Calculated properties

formula & symmetry & case & theory & remark & highest zone-center phonon [cm⁻¹] \\
\hline
rhombohedral SrBi2ZrO6 & R3, rhombohedral & at 6 GPa & DFT (r2SCAN) & without LO-TO splitting & 643 \\
trigonal SnGe6C & P3m1, trigonal & - & GFN1-xTB (tight binding) & without LO-TO splitting & 510 \\
monoclinic ordered In0.25Ga0.75P0.75Sb0.25 & Pm, monoclinic & - & MACE-MPA-0 (machine-learned potential) & without LO-TO splitting & 327 \\
Hg2ZnSSe2 & Imm2 & - & DFT (r2SCAN) & without LO-TO splitting & 259 \\
AgAuAl2O4 & P-6m2 & at 10 GPa & DFT (PBEsol) & without LO-TO splitting & 819 \\
ZrSc2Pt3Pd3In3 & Imm2 & -1% biaxial strain in the (100) plane & PET-MAD-S 1.6 (machine-learned potential) & without LO-TO splitting & 226 \\
orthorhombic TiWPtCu & Pmmm, orthorhombic & - & MACE-MPA-0 (machine-learned potential) & doubtful: it relaxed to a cell whose proportions differ from the given one's by over 8%; without LO-TO splitting & 242 \\
RbNaZrF6 & P312 & - & DFT (r2SCAN) & without LO-TO splitting & 569 \\
tetragonal PdMn8 & I4/mmm, tetragonal & on the lattice of PdNi8 & DFT (PBEsol) & without LO-TO splitting & 322 \\
rhombohedral LaInTe2 & R3m, rhombohedral & +2% uniaxial strain along [11-20], other dimensions held & DFT (r2SCAN) & without LO-TO splitting & 130 \\
LaPdGe2Si & I4mm & +2% biaxial strain in the (100) plane, other dimensions held & DFT (PBEsol) & without LO-TO splitting & 325 \\
tetragonal LaBiO2I2 & P4mm, tetragonal & - & DFT (r2SCAN) & without LO-TO splitting & 455 \\
tetragonal LiIn4F5 & I4/m, tetragonal & - & DFT (PBEsol) & without LO-TO splitting & 359 \\
tetragonal Ta4N3 & I4/mmm, tetragonal & - & PET-OMat-S (machine-learned potential) & without LO-TO splitting & 627 \\
tetragonal Na2GeN2 & I4/mmm, tetragonal & +1.5% biaxial strain in the (100) plane & HSEsol & without LO-TO splitting & 996 \\
cubic Cr6PdPtN2 & Fm-3m, cubic & - & DFT (r2SCAN) & doubtful: the cells may be in different spin or electronic states, so their differences needn't come from the stated change; without LO-TO splitting & 672 \\
monoclinic In3AlNP3 & Cm, monoclinic & +3.6% shear strain between [001] and [010] & DFT (PBEsol) & without LO-TO splitting & 479 \\
Heusler Co2FeSi & - & -3.6% uniaxial strain along [001], other dimensions held & DFT (r2SCAN) & without LO-TO splitting & 363 \\
β-Ag2CdI4 & I-42m, tetragonal & - & PET-OMat-S (machine-learned potential) & without LO-TO splitting & 132 \\
Ta2CuAl5 & P4/mmm & - & EAM (force field) & without LO-TO splitting & 311 \\
rhombohedral Zr2InAs & R3m, rhombohedral & - & PET-OMAD-S (machine-learned potential) & without LO-TO splitting & 280 \\
Zr2InAl & P4/mmm & -1% biaxial strain in the (100) plane & HISS & without LO-TO splitting & 317 \\
InSb3N2As2 & P3m1 & - & HSE12 & doubtful: it relaxed to a cell whose proportions differ from the given one's by over 8%; without LO-TO splitting & 577 \\
monoclinic ordered AuAlSe0.5S1.5 & C2, monoclinic & - & HISS & without LO-TO splitting & 452 \\
orthorhombic Ge2Sn & Imm2, orthorhombic & - & DFT (PBEsol) & without LO-TO splitting & 262 \\
monoclinic InGaBAlP4 & Pm, monoclinic & -3.6% uniaxial strain along [001], other dimensions held & hybrid DFT (HSE06) & without LO-TO splitting & 687 \\
L12 FePd3 & - & - & hybrid DFT (HSE06) & without LO-TO splitting & 219 \\
trigonal ordered In0.5Ga0.5P0.25Sb0.75 & P3m1, trigonal & - & hybrid DFT (HSE06) & without LO-TO splitting & 336 \\
Al4NAs2Sb & I-42m & at 0.5 GPa & DFT (r2SCAN) & without LO-TO splitting & 587 \\
monoclinic Mg2Nb2S7 & C2/m, monoclinic & - & DFT (PBEsol) & without LO-TO splitting & 445 \\
triclinic HgTlAlSeTe3 & P1, triclinic & - & PET-OMAD-S (machine-learned potential) & without LO-TO splitting & 335 \\
KLiSO4 & F-43m & - & SevenNet-0 (machine-learned potential) & without LO-TO splitting & 1081 \\